Calculated properties

PBEsol run on Nb₄CP₃ in #156 finished: near-Fermi-level density of states (DOS, window half-width ≈ 0.4 eV) = 0.489 states/eV per atom
PBEsol run on LaCrGe₃ in #194, chromium-site tungsten, 16.7% W substitution finished: near-Fermi-level density of states (DOS, window half-width ≈ 0.4 eV) = 0.427 states/eV per atom, spin polarization ratio near the Fermi energy = -5.18 %, net spin magnetization integrated over the cell = 7.035 μB, maximum local spin moment = 1.611 μB